HSE06+D3 run on selenium dioxide (SeO2) in P212121, No. 19, Cl_O center (1-fold site), 1/16 substitution finished: calculated maximum gap around the Fermi energy = 2.375 eV, calculated E_gap (HOMO-LUMO) = 2.375 eV, total magnetic moment per cell = 1 Bohr magnetons, largest single-site spin moment (m_max) = 0.404 Bohr magnetons
r2SCAN run on purple plague (AuAl2) in Fm-3m, (311) surface, 9.1 Å film finished: density of electronic states g(E) within roughly 0.2 eV on either side of the Fermi level = 0.458 states/eV per atom
HISS+SOC run on iridium (Ir), thin (0001)-oriented layer, ~13 Å thick finished: electron work function = 5.49 eV
HSE06 run on CdLiAgSiSe2S2 in P1, No. 1 finished: mean atomic volume = 23.1 Å3/atom
HISS+SOC run on LiLuTe2 (lithium lutetium telluride) in R-3m, No. 166, (11-20)-oriented surface, thickness t = 6.3 Å finished: electron affinity = 3.26 eV
PET-MAD-S 1.6 (machine-learned potential) run on CaAuF4 in I4/mcm, neutral Ca-on-Au antisite, 24-atom cell, from the pure elements finished: defect formation energy = -9.50 eV
r2SCAN0 run on InGa7TeSe7 in P1 finished: calculated maximum gap around the Fermi energy = 2.324 eV, calculated E_gap (HOMO-LUMO) = 2.324 eV
PBEsol+DMFT run on Fe2AlSi (iron aluminum silicide) in Pm-3m, No. 221 finished: max. long-lived d moment (PM state) = 0.197 Bohr magnetons, largest unscreened (instantaneous) d-shell local moment = 1.589 Bohr magnetons
PBEsol run on ScZr4N in P-1, neutral N vacancy, 36-atom cell finished: density of electronic states g(E) within roughly 0.4 eV on either side of the Fermi level = 0.990 states/eV per atom
PET-MAD-S 1.6 (machine-learned potential) run on Li3AgLu4Te8 in P-3m1 finished: modulus of rigidity (Hill average) = 23.63 GPa, Hill-averaged Young's modulus = 59.23 GPa, elastic constant C11 = 82.65 GPa, elastic constant C12 = 22.53 GPa, elastic constant C13 = 20.89 GPa, elastic constant C33 = 67.54 GPa
r2SCAN run on Ti3CoNi2 in Immm finished: mean atomic volume = 13.5 Å3/atom
vdW-DF2 run on Sr2Au3ZnGa4 intermetallic in P-4m2, No. 115, V_Sr^{×} center, pure-element reservoirs, 40-atom supercell (remark: doubtful: it includes the strain energy of another functional's geometry) finished: defect formation energy = 2.73 eV
HSE06 run on gray tin (tin), Br_Sn center, 1/32 substitution finished: density of electronic states g(E) within roughly 0.4 eV on either side of the Fermi level = 0.111 states/eV per atom
PBEsol run on ScNiCu intermetallic in I4mm, No. 107, Pd_Cu center, 1/9 substitution finished: density of electronic states g(E) within roughly 0.4 eV on either side of the Fermi level = 0.705 states/eV per atom
HSE06 run on Be2Zn3SSe4 in I-4m2, (100) surface, 7.6 Å film finished: valence band maximum below the vacuum level = 6.21 eV
PBEsol run on Mn2Co3Si in Cmmm finished: density of electronic states g(E) within roughly 0.4 eV on either side of the Fermi level = 0.569 states/eV per atom, DOS spin polarization near EF = 71.62 %, largest single-site spin moment (m_max) = 2.997 Bohr magnetons